r²SCAN+rVV10 predicts that the etch step HBr(g) → Br (on 1 Al) + H (on 1 O), with the surface's O-Al and O-Al parted (HBr splitting its H-Br bond, starting over Al and O) on a-Al2O3 with F at an areal density of 7.2 × 10¹⁴ cm⁻² (A_cell = 1.11 nm²) (remark: one patch of a glass that a learned potential made; the surface is metastable, as it has a lower form) has a scissile Br–H bond length in the transition structure of 1.58 Å and a lower bound on the magnitude of the TS imaginary frequency of 446 cm-1.

transition-state theory with Eckart tunneling on ωB97M-V//ωB97X-D3(BJ) predicts that the homogeneous gas-phase protolytic reaction between SiH(CH3)2(NH2) and NH3 producing SiH(CH3)(NH2)2 and CH4 (remark: this method missed its lab check on rates) has a log10 of the high-pressure-limit rate constant (cm³ molecule⁻¹ s⁻¹) at 100 °C of -39.4, a log10 of the high-pressure-limit rate constant (cm³ molecule⁻¹ s⁻¹) at 200 °C of -34.0, a log10 of the high-pressure-limit rate constant (cm³ molecule⁻¹ s⁻¹) at 300 °C of -30.5 and a log10 of the high-pressure-limit rate constant (cm³ molecule⁻¹ s⁻¹) at 400 °C of -28.0.